formula; symmetry; system; theory; remark; result
ilmenite-type ZnTiO3; R-3; (0001) surface, 18.4 Å film; PBE+U; -; electron affinity 2.68 eV
Cd2Zn4S5Se; P3m1, no. 156; Cu-for-Cd substitution (next to 1 S and 3 Se), 1 out of 6; DFT-PBEsol; -; "computed widest gap near the Fermi level 0.589 eV; computed gap between filled and empty levels 0.000 eV"
Nb3Au2; -; (001) slab, with a thickness of about 8 Å; DFT-PBEsol; -; work function 4.85 eV
trigonal lithium niobate; -; (11-20) surface plane, thickness t = 10.4 Å; DFT-PBE; -; ionization energy 6.66 eV
Na3CuO2; R-3c, no. 167; -; DFT-PBE; -; "lattice constant a 6.796 Å; lattice constant c 13.71 Å; density 2.990 g/cm³; mean distance to the nearest neighbour 2.100 Å; mean distance from Cu to its 2 nearest neighbours 1.808 Å"
W4Ag; I4/mmm, no. 139; (110) surface plane, thickness t = 9.1 Å; DFT-PBEsol; -; work function 4.98 eV
ordered PtGe0.5Si0.5; -; (100) slab, ~7 Å thick ({110} of the parent tetragonal lattice), outermost Ge replaced by Ta; DFT-PBEsol; -; density of states within about 0.2 eV of the Fermi level 0.453 states/eV per atom
CoFe; P-6m2; (11-20) surface, 8.6 Å film; DFT-r2SCAN; doubtful; surface energy 3.75 J/m2
W3S5Se; Cm, no. 8; atomically thin sheet, 1-layer-thick film; HSE06@PBE; -; computed band gap 2.37 eV
Ni3TeP3Cl3; R3, no. 146; -; PBE+D3(BJ); -; formation energy -0.22 eV/atom
ordered PbTe0.5S0.5; P4/mmm, no. 123; -; DFT-PBE; doubtful: it includes the strain energy of another functional's geometry; energy of mixing from PbTe and PbS in the Fm-3m structure 85.06 meV/atom
CsRbLa2Si8; C2, no. 5; -; DFT-PBEsol; -; "density 4.239 g/cm³; mean distance to the nearest neighbour 2.664 Å; lattice constant a 9.221 Å; lattice constant b 9.490 Å; lattice constant c 6.454 Å; β of the conventional cell 90.13 °"
ordered Al0.5Ga0.5As; P3m1, no. 156; -; DFT (LDA); -; computed band gap 0.74 eV
PbGe; F-43m, no. 216; (110) surface plane, thickness t = 11.4 Å; DFT-PBE; -; "mean distance to the nearest neighbour 2.781 Å; distance between the film's outermost nuclei 9.782 Å; shortest distance between two atoms 2.755 Å"
YGa4AlN6; P3m1, no. 156; C-for-N substitution (site 6 of 6), 16.7% C doping; DFT-PBE; -; "lattice constant a 3.291 Å; lattice constant c 16.36 Å; mean distance from the doped site to its 4 nearest neighbours 2.038 Å; change in volume per atom 1.704 %"
Zn2CdSn3O6; Cm, no. 8; -; SevenNet-l3i5+D3(BJ) (machine-learned potential); -; volume 17.2 Å³/atom